orthorhombic Sn3CuCa2 (space group No. 25) by r²SCAN -> Drude plasma energy ħΩ_p 3.14 eV, Fermi-surface rms average of v_F 5.98 ×10⁵ m/s, ρ·λ 31.0 ×10⁻¹⁶ Ω m², minimum unscreened plasma frequency 2.83 eV, ω_p,max 3.47 eV, resistivity × MFP along the best axis 26.6 ×10⁻¹⁶ Ω m²
trigonal TiMg2 (space group No. 164) by r²SCAN -> Drude plasma energy ħΩ_p 3.50 eV, Fermi-surface rms average of v_F 4.41 ×10⁵ m/s, ρ·λ 19.5 ×10⁻¹⁶ Ω m², minimum unscreened plasma frequency 1.24 eV, ω_p,max 4.20 eV, resistivity × MFP along the best axis 13.8 ×10⁻¹⁶ Ω m²